Computed values

1. Hf2 Ru1 V1 in P4/mmm, No. 123: DFT (PBEsol) (remark: not the ground state; without LO-TO splitting) highest phonon wavenumber at q = 0 (without LO–TO splitting) 235 1/cm